First-principles data

GGA-PBEsol predicts that rock-salt CaO in Fm-3m has a mean electron mass of 0.55 electron masses. Experiment gives CaO (phase not stated) an electron mass of 0.5 m_e (700 K, Hall mobility). r2SCAN+rVV10 predicts that SnO in I4/m (-2.4% biaxial strain in the (100) plane) has a mean electron mass of 0.51 electron masses. revTPSS predicts that CuNCO in Cm has a mean electron mass of 1.45 electron masses. PBEsol+U gives AuScO2 in R-3m a mean electron mass of 0.35 electron masses. WC gives MgZrO3 in P4mm (on the lattice of MgTiO3) a mean electron mass of 0.41 electron masses. HSE06+D3 predicts that C4H10Se in P1 (+0.5% (010) biaxial strain) has a mean electron mass of 1.05 electron masses. BLYP predicts that YLaO2Te in I4mm (-1.6% (001) biaxial strain) has a mean electron mass of 5.16 electron masses. r²SCAN gives AlBN2 in R3m (in the unit cell of GaBN2) a mean electron mass of 0.43 electron masses.